Within r²SCAN+rVV10, monoclinic Sc2Te3 (P2_1/m, No. 11) is found to have a formation energy of -1.41 eV atom⁻¹.

NiPd3Hg4 (P4/mmm) was studied in DFT-r2SCAN, where its formation energy equals -0.09 eV atom⁻¹.

Within DFT-r2SCAN, Ni3Ga2Si3 (R-3m) is found to have a formation energy of -0.36 eV atom⁻¹.

Within r²SCAN+rVV10, Cs2Cd2AsBr3 (P-4m2) is found to have a formation energy of -1.25 eV atom⁻¹.

Within r²SCAN+rVV10, PbSn3Nb4O12F4 (P-1) is found to have a formation energy of -2.60 eV atom⁻¹.

Within DFT-HSE06, Pb5Ta4O15 (P-3m1) is found to have a formation energy of -2.19 eV atom⁻¹.

Sr3Ru8O18 (C2/m) was studied in DFT-r2SCAN, where its formation energy equals -1.53 eV atom⁻¹.

Within DFT-r2SCAN, tetragonal F48InSn7Ti8 (P4/mmm, No. 123) is found to have a formation energy of -3.16 eV atom⁻¹.